DFT results

ZnCu2Br4 (space group P-42m), at 1.5 GPa | GFN1-xTB (tight binding) (remark: without LO-TO splitting) | highest optical phonon frequency at Γ 205 cm⁻¹
SnCdBr6 (space group R-3) | SevenNet-l3i5 (machine-learned potential) (remark: without LO-TO splitting) | highest optical phonon frequency at Γ 176 cm⁻¹
Zn3Cd2Te5 (space group I-4m2) | MACE-MPA-0 (machine-learned potential) (remark: without LO-TO splitting) | highest optical phonon frequency at Γ 178 cm⁻¹
RbPBr6 (space group C2/m), +3% biaxial strain in the (001) plane | LDA (remark: without LO-TO splitting) | highest optical phonon frequency at Γ 348 cm⁻¹